HfCo2Si2 [I4/mmm] / r2SCAN / density of states within about 0.2 eV of the Fermi energy 0.444 states/eV per atom
N$_2$WZr [P-3m1] / PBE / density of states within about 0.2 eV of the Fermi energy 0.302 states/eV per atom
ZrTiN2 [P4/mmm], +0.75% biaxial strain in the (100) plane / PBEsol / volume per atom 10.8 Å³ per atom
Ga7AlP8 [P-4m2], -1.2% biaxial strain in the (001) plane / HSE06@PBE / calculated bandgap 2.12 eV
Ba2FeSnO6 [P4/mmm], -1.5% uniaxial strain along [001] / PBE / calculated bandgap 0.00 eV
magnetite (iron(II,III) oxide) / PBE (remark: not the ground state) / density of states within about 0.4 eV of the Fermi energy 0.968 states/eV per atom / spin polarization P close to the Fermi level -31.25 % / maximum site-projected spin moment 3.876 μB [measured: ordered moment 3.6 μB (single crystal, for Fe, 298 K, B (octahedral) site, possibly 1.2% Ti, room temperature uncertain)]
Ni2NH [P-4m2], on the lattice of Ni2NF / LDA / density of states within about 0.2 eV of the Fermi energy 0.406 states/eV per atom / ⟨v$_F$⟩ 1.997 10⁵ m/s
MgO$_6$Sn$_5$ [Cm], +0.8% uniaxial strain parallel to [010] / CHGNet 0.3.0 (machine-learned potential) / total energy per atom referenced to zero strain 0.326 meV atom⁻¹ / uniaxial stress σ (positive in tension) 0.703 GPa